First-principles data

The B–N complex (B_Al–N_i) in wurtzite AlN [P6_3mc, #186] (charge -1, Cs symmetry, atom: the defect's N, with 1 B, 1 N and 3 Al as neighbours) was studied in DFT-r2SCAN, where its on-site force constant (stiffest axis, with all other atoms held) equals 45.8 eV/Å², its on-site force constant (middle axis, with all other atoms held) equals 29.5 eV/Å² and its on-site force constant (softest axis, with all other atoms held) equals 5.80 eV/Å².

Within DFT-r2SCAN, the N–N complex (N_O–N_O) in bixbyite In2O3 [Ia-3, #206] (charge +3, C2 symmetry, atom: the other of the defect's two N, with 1 N and 3 In as neighbours) is found to have an on-site force constant (stiffest axis, with all other atoms held) of 86.6 eV/Å², an on-site force constant (middle axis, with all other atoms held) of 5.85 eV/Å² and an on-site force constant (softest axis, with all other atoms held) of 3.15 eV/Å².